r²SCAN-L predicts that InCdLaSr (#216) has a formation energy per atom of -0.46 eV per atom.

r2SCAN meta-GGA gives AlB2P2As (#119) a formation energy per atom of -0.26 eV per atom.

SOGGA gives AuCoBa2N (#123) a formation energy per atom of -0.55 eV per atom.

MACE-MPA-0 (machine-learned potential) predicts that CuNi4Sc (#216) has a formation energy per atom of -0.31 eV per atom.

DFT (PBEsol) gives Bi4RuMn (#10) (remark: not the ground state) a formation energy per atom of 0.18 eV per atom.

DFT (PBEsol) gives In2RhNd (#63) a formation energy per atom of -0.63 eV per atom.

MACE-MPA-0 (machine-learned potential) gives AgBO2 (#9) (remark: doubtful: it relaxed to a cell whose proportions differ from the given one's by over 8%) a formation energy per atom of -1.67 eV per atom.

HSE06 hybrid DFT gives CaAs2 (#11) a formation energy per atom of -0.81 eV per atom.

DFT (PBEsol) gives HgNa2S2 (#139) a formation energy per atom of -0.77 eV per atom.

PET-OMat-S (machine-learned potential) predicts that Au2LaSi2 (#139) has a formation energy per atom of -0.59 eV per atom.

Experimentally, CsNO2 (Pm-3m) has a formation enthalpy of -85 kcal/mol (298 K). HSE06 hybrid DFT predicts that CsNO2 (#8) has a formation energy per atom of -0.93 eV per atom.

RPA@PBEsol gives ordered Ge0.5SiSn0.5C (#156) (remark: doubtful: it includes the strain energy of another functional's geometry) a formation energy per atom of 0.43 eV per atom.

r2SCAN meta-GGA gives PbC2Si5 (Cm) a formation energy per atom of 0.44 eV per atom.

SCAN predicts that Fe3MoSi2 (#123) (remark: doubtful: it includes the strain energy of another functional's geometry) has a formation energy per atom of -0.22 eV per atom.

DFT-LDA gives Sb2OS2 (#36) (remark: doubtful: it includes the strain energy of another functional's geometry) a formation energy per atom of -0.70 eV per atom.

r²SCAN+SOC predicts that Al2In4NAs5 (#6) (remark: doubtful: it includes the strain energy of another functional's geometry) has a formation energy per atom of -0.33 eV per atom.